r²SCAN+rVV10 run on single Fe adatom on 1L h-BN finished: shortest distance to an B atom at the transition state of the lowest-barrier hop = 2.35 angstrom, hTS of the easiest hop (zero at the clean surface's outermost atom) = 1.91 angstrom, q_Bader at the saddle point of the easiest hop = 0.22 e, unsigned Hirshfeld spin moment of the adatom in the transition state for the easiest hop = 3.86 μ_B